{"formula": "free-standing (112) slab of tetragonal (P42/nmc) ZrO2 with 8 cation layers", "case": "indexing cell 3.6 Å × 3.6 Å × 5.2 Å, NH3 uptake of 1 per 37 Å² per side", "xc": "one-shot HSE06 on r2SCAN+rVV10 orbitals and geometries", "remark": "not checked against measurements; the bare film is only metastable; it may have no barrier to the lower form; sensitive to the arrangement of H; only metastable", "ionisation potential shift relative to the clean slab (measured from the bulk valence band maximum, averaged over the two faces) [eV]": 0.24}
{"formula": "free-standing (110) slab of tetragonal (P42/nmc) Hf0.5Zr0.5O2 with 6 cation layers", "case": "Miller indices referred to a 3.6 × 3.6 × 5.2 Å cell, alternating Hf and Zr planes, 2 H2O adsorbed per 26 Å² cell on each surface", "xc": "HSE06 on r2SCAN+rVV10 geometries", "remark": "not checked against measurements; the bare film is only metastable; it may have no barrier to the lower form; sensitive to the arrangement of H; only metastable", "ionisation potential shift relative to the clean slab (measured from the bulk valence band maximum, averaged over the two faces) [eV]": -2.15}